- Ag4Hg2Sn2S5ClSe2 [P1], middle pair: HSE (remark: doubtful: it includes the strain energy of another functional's geometry) pairwise interaction energy ΔE_int (positive = repulsive) -1.115 eV
- Al8Co7Ti [Fd-3m, no. 227], distant pair: SevenNet-0 (machine-learned potential) pairwise interaction energy ΔE_int (positive = repulsive) 0.559 eV
- Ir8Mg5Nb2Pb [Cmmm, no. 65], middle dopant pair: GGA-PBEsol (remark: doubtful) pairwise interaction energy ΔE_int (positive = repulsive) 0.573 eV
- Sc4Sn2S7N [Fmm2], close pair: PET-MAD-S 1.6 (machine-learned potential) pairwise interaction energy ΔE_int (positive = repulsive) 1.379 eV
- C6NaSc7 [P21, no. 4], distant pair: HSE (remark: doubtful: it includes the strain energy of another functional's geometry) pairwise interaction energy ΔE_int (positive = repulsive) 0.329 eV
- As12Ga13Pb2Sb3 [Cm, no. 8], two dopants in close proximity: optB88-vdW (remark: doubtful: it includes the strain energy of another functional's geometry) pairwise interaction energy ΔE_int (positive = repulsive) -0.062 eV
- BrNb24Te7 [Cmmm, no. 65], distant pair: r2SCAN+SOC (remark: doubtful: it includes the strain energy of another functional's geometry) pairwise interaction energy ΔE_int (positive = repulsive) 0.073 eV
- As2ClCu2F9 [P1, no. 1], distant pair: DFT-LDA (remark: not the ground state; doubtful: it includes the strain energy of another functional's geometry) pairwise interaction energy ΔE_int (positive = repulsive) -0.074 eV